PET-MAD, anharmonic (SCPH), static frequency at 300 K (on a structure that the potential relaxed and DFT didn't) predicts that BaCu2O2 (space group C222, orthorhombic) (temperature: 300) has a static frequency of the lowest Γ-point optical phonon at 300 K from SCPH with a machine-learned potential of 35 cm⁻¹. PET-OMat, anharmonic (SCPH), static frequency at 300 K, on a structure that the potential relaxed and DFT didn't gives CoNi4Y (space group P6/mmm, hexagonal) (temperature: 300) a static frequency of the lowest Γ-point optical phonon at 300 K from SCPH with a machine-learned potential of 78 cm⁻¹. PET-MAD, anharmonic (SCPH), static frequency at 300 K, on a structure that the potential relaxed and DFT didn't gives AlBO3 (space group P21/c) (temperature: 300) a static frequency of the lowest Γ-point optical phonon at 300 K from SCPH with a machine-learned potential of 198 cm⁻¹.